Simulation summary

| Crystal | System | Method | Remark | Result |
|---|---|---|---|---|
| an Al vacancy near the interface of Si3N4 on the polar faces of Al0.25Ga0.75N | 1.4 Å into the Al0.25Ga0.75N from interface 2, the N face, (000-1), of Al0.25Ga0.75N against Si3N4, at a site bonded to 4 N | TASK | one site in one model; a metastable level in HSE06; includes a wider rearrangement of the stack; a broken-symmetry spin state; the same calculation in HSE06 missed its lab check | +1/0 trap level above the Al$_{0.25}$Ga$_{0.75}$N valence band edge 1.30 eV; 0/-1 trap level above the Al$_{0.25}$Ga$_{0.75}$N valence band edge 1.41 eV |
| missing nitrogen atom with 2 added hydrogen atoms near the Al$_{0.25}$Ga$_{0.75}$N(0001)/Al$_{2}$O$_{3}$ interface | 1.5 Å into the Al0.25Ga0.75N from interface 1, the Ga face, (0001), of Al0.25Ga0.75N against Al2O3 | TASK | one site in one model; a metastable level in HSE06; the passivant doesn't stay bonded at the defect; the defect moves or rebonds away from this site; an unsure charge correction; its depth differs with its charge; the same calculation in HSE06 missed its lab check | +5/+4 trap level above the Al$_{0.25}$Ga$_{0.75}$N valence band edge 1.36 eV; +4/+3 trap level above the Al$_{0.25}$Ga$_{0.75}$N valence band edge 0.74 eV |